Computed values

According to r2SCAN, substitutional sodium in hcp cobalt (space group P63/mmc) (substitution level 1/36) has a N(E) within ~0.4 eV of EF of 0.865 states/eV per atom, a spin polarization ratio near the Fermi energy of -68.37 %, a total spin magnetic moment of the cell of 60.12 Bohr magnetons and a maximum local spin moment of 1.868 Bohr magnetons.
According to TM, a neutral nitrogen interstitial (N(i)) in Y2IrGa (space group P4/mmm) (32-site supercell) has a N(E) within ~0.4 eV of EF of 0.475 states/eV per atom.
According to optB88-vdW, Sc2Ir5B2Si (space group P4/mbm) has a N(E) within ~0.4 eV of EF of 0.259 states/eV per atom.
At the HSE06 level, YbCu2 (space group P6_3/mmc) shows a N(E) within ~0.4 eV of EF of 0.417 states/eV per atom.
At the HSE06 level, silver at the palladium position (Ag(Pd)) in Ca2PtPdSn4 (space group Amm2) (1 of 4 replaced) shows a N(E) within ~0.4 eV of EF of 0.278 states/eV per atom.
According to AM05, Y substituting for Zr in ZrTa2SiC4 (space group P3m1) (1 in 4) has a N(E) within ~0.4 eV of EF of 0.430 states/eV per atom.
At the PBEsol level, Pt2Si (space group P31m) shows a N(E) within ~0.4 eV of EF of 0.194 states/eV per atom.
According to r2SCAN, gold at the copper position (Au(Cu)) in CoCu2Al4 (space group C2/m) (1 of 10 replaced) has a N(E) within ~0.4 eV of EF of 0.491 states/eV per atom.
At the r2SCAN level, palladium at the platinum position (Pd(Pt)) (12-fold site) in SrPt3P (space group C2/m) (1 of 18 replaced) shows a N(E) within ~0.4 eV of EF of 0.363 states/eV per atom.
According to r2SCAN, ScCu2AlGa2 (space group Cccm) has a N(E) within ~0.4 eV of EF of 0.276 states/eV per atom.
At the optB86b-vdW level, a neutral tungsten-on-tantalum antisite (W(Ta)) (site 2 of 2) in Ta2WMoN4 (space group P3m1) (32-site supercell) (remark: doubtful: the cells may differ in a second way, such as a distortion that only some of them made, so their differences needn't come from the stated change) shows a N(E) within ~0.4 eV of EF of 0.296 states/eV per atom.
At the r2SCAN level, Ga substituting for Al in MnAl (space group P4/mmm) (5% Ga) shows a N(E) within ~0.4 eV of EF of 0.477 states/eV per atom, a spin polarization ratio near the Fermi energy of -44.91 %, a total spin magnetic moment of the cell of 50.19 Bohr magnetons and a maximum local spin moment of 2.594 Bohr magnetons.